DFT results

RPBE on rescaled rev-vdW-DF2 geometries gives F(ads) on the (Co,Si)-terminated (110) face of CoSi$_2$ (1.2 F atoms/nm², most stable site) (remark: the same calculation in rev-vdW-DF2 missed its lab check on pure metals) an adsorption energy (F taken from gaseous HF minus ½ H2, negative if exothermic) of -1.00 eV.

r2SCAN+rVV10 on rescaled rev-vdW-DF2 geometries gives atomic Cl on the Al/Ru-terminated RuAl(110) surface (1.3 Cl atoms/nm², most stable site) (remark: the same calculation in rev-vdW-DF2 missed its lab check on pure metals; the slab may have a lower magnetic state) an adsorption energy (Cl taken from gaseous HCl minus ½ H2, negative if exothermic) of -1.54 eV.